Calculated properties

Mg2Se3Ta [P-3m1] | rSCAN (remark: doubtful: it includes the strain energy of another functional's geometry) | formation energy per atom: -0.88 eV atom⁻¹
RhPd3 [Pmmn] | MACE-MPA-0 (machine-learned potential) | formation energy per atom: 0.09 eV atom⁻¹
Cl6PbPd [R-3m] | MACE-MPA-0 (machine-learned potential) (remark: doubtful: it includes the strain energy of another functional's geometry) | formation energy per atom: -0.73 eV atom⁻¹
CsNaPdSi2 [P-6m2] | PBEsol | formation energy per atom: 0.10 eV atom⁻¹
CuSbSr [P6_3/mmc] | LDA (remark: doubtful: it includes the strain energy of another functional's geometry) | formation energy per atom: -0.71 eV atom⁻¹
MoSi2Ta [R-3m] | r2SCAN | formation energy per atom: 0.14 eV atom⁻¹
CuInO6Sn2 [R3] | PBEsol | formation energy per atom: -1.43 eV atom⁻¹
magnesium hexafluorostannate (MgSnF6) [Fm-3m] | RPA@r²SCAN | formation energy per atom: -3.10 eV atom⁻¹
BaOCl [C2/m] | r2SCAN | formation energy per atom: -2.28 eV atom⁻¹
SSe3Sr6Te2 [C2/m] | SevenNet-l3i5 (machine-learned potential) | formation energy per atom: -1.95 eV atom⁻¹
CaCrH6 [R-3] | r2SCAN | formation energy per atom: 0.00 eV atom⁻¹
CaIn3 [Pm-3m] | LDA | formation energy per atom: -0.40 eV atom⁻¹
normal spinel Mg2SnO4 [Fd-3m] | r2SCAN | formation energy per atom: -2.52 eV atom⁻¹
BiO9ScSn2Sr2 [Cmmm] | OFR2 (remark: doubtful: it includes the strain energy of another functional's geometry) | formation energy per atom: -2.27 eV atom⁻¹
B4SrTi [P6/mmm] | PBEsol | formation energy per atom: -0.48 eV atom⁻¹
FeCu3Ni3 [R3m] | BEEF-vdW (remark: doubtful: it includes the strain energy of another functional's geometry) | formation energy per atom: 0.06 eV atom⁻¹
FeIrNbNi [Pmmm] | PBEsol | formation energy per atom: -0.35 eV atom⁻¹
Fe4RhGa5 [P4/mmm] | OFR2 (remark: doubtful: it includes the strain energy of another functional's geometry) | formation energy per atom: -0.16 eV atom⁻¹
Al3Cu2Ni [P4/mmm] | PBEsol | formation energy per atom: -0.37 eV atom⁻¹
ordered SiAs0.5P0.5 [Amm2] | PET-MAD-S 1.6 (machine-learned potential) | formation energy per atom: 0.10 eV atom⁻¹
Al6AuCuLa6Si4 [P-62m] | PET-MAD-S 1.6 (machine-learned potential) | formation energy per atom: -0.63 eV atom⁻¹
Co4Cu3Pd [P-6m2] | MACE-MPA-0 (machine-learned potential) | formation energy per atom: 0.13 eV atom⁻¹
Cu2GeHgS2Te2 [C2] | PBEsol | formation energy per atom: -0.20 eV atom⁻¹
InPbPt [P4/nmm] | LAK (remark: doubtful: it includes the strain energy of another functional's geometry) | formation energy per atom: -0.41 eV atom⁻¹
MgHg2F6 [P-31m] | vdW-DF-cx (remark: doubtful: it includes the strain energy of another functional's geometry) | formation energy per atom: -2.09 eV atom⁻¹
Ti6Co4Si3Ge3 [Amm2] | r²SCAN+rVV10 (remark: doubtful: it includes the strain energy of another functional's geometry) | formation energy per atom: -0.65 eV atom⁻¹
CoAu2CuSn4 [P3m1] | HSE06 (remark: doubtful: it includes the strain energy of another functional's geometry) | formation energy per atom: 0.00 eV atom⁻¹
Cl6CsRe [R-3m] | r2SCAN | formation energy per atom: -1.20 eV atom⁻¹
C6H9BrN2S2 [C2/c] | PBEsol+D3(BJ) (remark: doubtful: it includes the strain energy of another functional's geometry) | formation energy per atom: -0.11 eV atom⁻¹
Fe3PdPtNi7 [Pmmm] | r²SCAN+rVV10 | formation energy per atom: -0.12 eV atom⁻¹
Cd4SSe3 [C2/m] | MACE-MPA-0 (machine-learned potential) | formation energy per atom: -0.49 eV atom⁻¹
Ta2W7 [P-3m1] | PBEsol | formation energy per atom: -0.08 eV atom⁻¹